First-principles data

When amorphous 65.4SnO2·23.5Ga2O3·11.1ZnO is calculated with r2SCAN+rVV10 (remark: a learned potential made the glass), the density is 6.169 g/cm³, the Young's modulus is 128.291 GPa, the mean coordination of the cations is 5.330, the mean bond length is 2.009 Å and the formation energy is -1.822 eV/atom.
We ran r2SCAN+rVV10 on amorphous Ge24Sb13Te63 (remark: a learned potential made the glass) and found that its density is 5.64 g/cm³.
We ran r2SCAN+rVV10 on amorphous As12Ge8S80 (remark: a learned potential made the glass) and found that its density is 2.50 g/cm³.
When amorphous 35.6GeO2·28.9SiO2·24.4TiO2·11.1Ta2O5 is calculated with r2SCAN+rVV10 (remark: a learned potential made the glass), the density is 4.197 g/cm³, the Young's modulus is 66.548 GPa, the mean coordination of the cations is 4.489, the mean bond length is 1.789 Å and the formation energy is -2.638 eV/atom.
We ran r2SCAN+rVV10 on amorphous 70.3SiO2·9.9P2O5·19.8TiO2 (remark: a learned potential made the glass) and found that its density is 2.462 g/cm³, its Young's modulus is 62.812 GPa, its mean coordination of the cations is 4.152, its mean bond length is 1.654 Å and its formation energy is -2.889 eV/atom.
We ran r2SCAN+rVV10 on amorphous 78.8HfO2·21.2Nb2O5 (remark: a learned potential made the glass) and found that its density is 7.70 g/cm³.
We ran r2SCAN+rVV10 on amorphous Si67La33 oxide (remark: a learned potential made the glass) and found that its density is 3.91 g/cm³.
We ran r2SCAN+rVV10 on amorphous Si81Sr19 oxynitride with 57% N (remark: a learned potential made the glass) and found that its density is 3.142 g/cm³, its Young's modulus is 125.017 GPa, its mean coordination of the cations is 4.552, its mean bond length is 1.991 Å and its formation energy is -1.930 eV/atom.
When amorphous As40S60 is calculated with r2SCAN+rVV10 (remark: a learned potential made the glass), the density is 3.09 g/cm³.
We ran r²SCAN on amorphous Fe73B8P19 (remark: a learned potential made the glass) and found that its density is 6.98 g/cm³.
We ran r2SCAN+rVV10 on amorphous 92HfO2·8ZrO2 (remark: a learned potential made the glass) and found that its density is 9.168 g/cm³, its Young's modulus is 144.520 GPa, its mean coordination of the cations is 6.420, its mean bond length is 2.104 Å and its formation energy is -3.718 eV/atom.
When amorphous Si76Na24 oxide is calculated with r2SCAN+rVV10 (remark: a learned potential made the glass), the density is 2.319 g/cm³, the Young's modulus is 59.879 GPa, the mean coordination of the cations is 4.251, the mean bond length is 1.850 Å and the formation energy is -2.872 eV/atom.